Ga5P2Sb3 in I-4m2 by DFT-PBEsol → lowest zone-center optical phonon frequency (negative if imaginary) 44.64 cm-1, Tr(κL)/3 at 300 K 15.27 W/m-K, basal-plane (⊥ c) lattice thermal conductivity at T = 300 K 17.59 W/m-K, direction-averaged lattice contribution to the thermal conductivity at 300 K with every element isotopically pure 15.58 W/m-K
calcium indium oxide (CaIn2O4) in Fd-3m, biaxial ε∥ = -2.4%, (001) plane by DFT-r2SCAN → lowest zone-center optical phonon frequency (negative if imaginary) 89.14 cm-1